| Crystal | Method | Remark | Total energy per atom referenced to the zinc-blende (B3) structure [meV per atom] |
|---|---|---|---|
| NiAs-type BeTe | LDA (VWN) | doubtful: it includes the strain energy of another functional's geometry | 451.6 |